Calculated properties

Task: estimate the DFT-PBE result for B_Sn (next to 1 C) in Sn2CGe (space group Cm) (1 out of 18).
Answer: ΔE_sub 0.16 eV

Q: What does r2SCAN+rVV10 give for the (110) surface of LiRh2As (space group Fm-3m) (10.3 Å thick)?
A: The density of states within about 0.2 eV of the Fermi energy is 0.423 states/eV per atom.

Q: What does PBE+D3(BJ) give for neutral Va_Pb in MgPbO2 (space group P4mm) (32-atom simulation cell)?
A: The mean outward NN displacement Δr around the defect is 0.557 Å and the largest displacement of a host atom is 1.049 Å.

Task: estimate the PET-MAD-S 1.6 (machine-learned potential) result for a neutral Si vacancy (next to 3 Pt, 5 Re and 1 Ru) in Re2RuPtSi2 (space group Pmn21) (24-atom cell, from the pure elements).
Answer: defect formation energy 2.90 eV